Simulation summary

crystal  space group  functional  mean atomic volume [Å^3/atom]
strontium phosphide Sr2P  Fd-3m  r2SCAN+D3(BJ)  41